Simulation summary

Q: What does r2SCAN+rVV10 give for Ba2HfSe3S (Immm)?
A: The Ba 5p electron count per atom (filled states) is 6.0, the band center ε_5p − E_VBM of occupied Ba states is -12.50 eV, the Hf 5d electron count per atom (filled states) is 2.8, the Se 4p electron count per atom (filled states) is 5.1, the band center ε_4p − E_VBM of occupied Se states is -1.62 eV and the S 3p electron count per atom (filled states) is 4.9.

Q: What does r2SCAN meta-GGA give for LiVO₂F₂ (P2₁/m, #11)?
A: The V 3d electron count per atom (filled states) is 2.8, the band center ε_3d − E_VBM of occupied V states is -3.36 eV, the O 2p electron count per atom (filled states) is 4.7, the band center ε_2p − E_VBM of occupied O states is -2.04 eV, the F 2p electron count per atom (filled states) is 5.6 and the band center ε_2p − E_VBM of occupied F states is -2.98 eV.

Task: estimate the r2SCAN+rVV10 result for C₃₀H₃₈S₁₂ (P1̄, #2).
Answer: C 2p electron count per atom (filled states) 3.1, H 1s electron count per atom (filled states) 0.7, band center ε_1s − E_VBM of occupied H states -6.41 eV, S 3p electron count per atom (filled states) 3.9 and band center ε_3p − E_VBM of occupied S states -4.85 eV

Q: What does r2SCAN meta-GGA give for Na₃Tm₂BiS₆ (C2/m, #12)?
A: The Tm 5d electron count per atom (filled states) is 1.8, the Bi 6s electron count per atom (filled states) is 2.0, the band center ε_6s − E_VBM of occupied Bi states is -9.34 eV, the Bi 6p electron count per atom (filled states) is 2.1, the S 3p electron count per atom (filled states) is 4.9 and the band center ε_3p − E_VBM of occupied S states is -1.77 eV.

Q: What does r2SCAN meta-GGA give for V₁₂Al₃Sb (Pmmm, #47)?
A: The V 3d electron count per atom (filled states) is 4.0, the mean energy of the filled vanadium 3d states measured from the Fermi level is -1.41 eV, the Al 3p electron count per atom (filled states) is 2.6, the mean energy of the filled aluminum 3p states measured from the Fermi level is -2.56 eV, the Sb 5s electron count per atom (filled states) is 1.4 and the mean energy of the filled antimony 5s states measured from the Fermi level is -10.97 eV.

Task: estimate the r2SCAN+rVV10 result for Rb₂SnBi (Pbcm, #57).
Answer: Rb 4p electron count per atom (filled states) 6.0, mean energy of the filled rubidium 4p states measured from the Fermi level -13.08 eV, Sn 5s electron count per atom (filled states) 1.7, mean energy of the filled tin 5s states measured from the Fermi level -7.08 eV, Sn 5p electron count per atom (filled states) 2.7 and mean energy of the filled tin 5p states measured from the Fermi level -2.54 eV

Task: estimate the r2SCAN meta-GGA result for KAu4Sn6 (Fddd).
Answer: K 3p electron count per atom (filled states) 6.0, mean energy of the filled potassium 3p states measured from the Fermi level -14.79 eV, Au 5d electron count per atom (filled states) 9.6, mean energy of the filled gold 5d states measured from the Fermi level -5.11 eV, Sn 5s electron count per atom (filled states) 1.6 and mean energy of the filled tin 5s states measured from the Fermi level -7.04 eV

Task: estimate the r2SCAN meta-GGA result for BaAgAuZn (R3m).
Answer: Ba 5p electron count per atom (filled states) 6.0, mean energy of the filled barium 5p states measured from the Fermi level -14.24 eV, Ag 4d electron count per atom (filled states) 9.9, mean energy of the filled silver 4d states measured from the Fermi level -5.19 eV, Au 5d electron count per atom (filled states) 9.8 and mean energy of the filled gold 5d states measured from the Fermi level -4.81 eV